First-principles data

Crystal, Symmetry, System, Functional, Remark, Result
diamond cubic Si, Fd-3m, interstitial hydrogen (H_i), HSE, -, transition level above valence band (+1/-1) 0.80 eV; transition level below conduction band (+1/-1) 0.34 eV
monoclinic InGaZnO4, P2/m, "native oxygen interstitial next to interstitial hydrogen (O_i–H_i), ordered cations, spin moment of 1 μB in the +2 charge state and 0 μB in the +1 charge state, with the +1 state in a metastable geometry", HSE, the pair isn't bound at some charges, transition level above valence band (+2/+1) 0.51 eV; transition level below conduction band (+2/+1) 2.51 eV
B atom at an interstitial site inside a suspended 2H-MoSe2 monolayer, -, -, dielectric-dependent range-separated hybrid r2SCAN, such values missed their lab check, transition level above valence band (+1/0) 0.96 eV; transition level below conduction band (+1/0) 1.48 eV; transition level relative to the vacuum level (+1/0) -5.03 eV; transition level above valence band (0/-1) 1.58 eV; transition level below conduction band (0/-1) 0.86 eV; transition level relative to the vacuum level (0/-1) -4.41 eV
4H-SiC, -, "silver atom occupying a silicon lattice site (Ag_Si), Si_h site, net magnetic moment 1 μB at q = -2 and 0 μB at q = -3, not the lowest-energy form but a metastable one at q = -3", DD-r2SCAN, -, transition level above valence band (-2/-3) 2.70 eV; transition level below conduction band (-2/-3) 0.80 eV
β-Si3N4, -, "cadmium atom occupying a silicon lattice site (Cd_Si), net spin moment: 1 μB for charge -1, 0 μB for charge -2", r²SCAN, this method missed its lab check, transition level above valence band (-1/-2) 0.95 eV; transition level below conduction band (-1/-2) 4.04 eV
Cl_S defect in a free-standing 2H-WS2 monolayer, -, -, r2SCAN+rVV10, such values missed their lab check, transition level above valence band (+1/0) 1.31 eV; transition level below conduction band (+1/0) 0.66 eV; transition level relative to the vacuum level (+1/0) -4.64 eV; transition level above valence band (0/-1) 2.16 eV; transition level below conduction band (0/-1) -0.19 eV; transition level relative to the vacuum level (0/-1) -3.79 eV
monoclinic B4C, Cm, interstitial nickel (Ni_i), HSE, a lower state may be missing; less sure for a partly filled d or f shell; a charge may not be stable; the host's gap may be too narrow; this method missed its lab check, transition level above valence band (+2/+1) 0.11 eV; transition level below conduction band (+2/+1) 3.69 eV; transition level above valence band (0/-2) 3.68 eV; transition level below conduction band (0/-2) 0.12 eV
titanium atom replacing zirconium in a free-standing 1T-ZrS2 monolayer, -, -, rev-vdW-DF2, such values missed their lab check, transition level above valence band (+2/0) -0.42 eV; transition level below conduction band (+2/0) 1.56 eV; transition level relative to the vacuum level (+2/0) -7.02 eV; transition level above valence band (0/-1) 1.23 eV; transition level below conduction band (0/-1) -0.09 eV; transition level relative to the vacuum level (0/-1) -5.37 eV
triclinic ordered Hf0.5Zr0.5O2, P-1, "tantalum atom occupying a hafnium lattice site (Ta_Hf), ordered phase of the alloy", DD-RSH-CAM, "spin-orbit coupling matters here, and is left out; less sure for a partly filled d or f shell; this method missed its lab check", transition level above valence band (+1/0) 5.21 eV; transition level below conduction band (+1/0) 1.31 eV; transition level above valence band (0/-1) 5.75 eV; transition level below conduction band (0/-1) 0.76 eV
wurtzite GaN, P63mc, "sodium atom occupying a gallium lattice site (Na_Ga), net spin moment: 1 μB for charge -1, 0 μB for charge -2", DD-r2SCAN, -, transition level above valence band (-1/-2) 1.54 eV; transition level below conduction band (-1/-2) 2.15 eV
nitrogen incorporated in place of oxygen in an amorphous In-Zn-O network (In-to-Zn ratio of 5 to 1), -, "O site, original bond lengths 2.07 Å (Zn) and 2.16, 2.19, 2.33 Å (In)", r²SCAN, "a learned potential made the glass; not checked against measurements, and a related check on crystals missed; one site in one model; includes a lasting rearrangement of the glass", transition level above valence band (+1/-1) 0.76 eV
wurtzite InN, P63mc, Cu on In's site, DD-RSH-CAM, an unsure finite-size correction; less sure for a partly filled d or f shell; this method missed its lab check, transition level above valence band (+2/0) 0.61 eV; transition level below conduction band (+2/0) 0.07 eV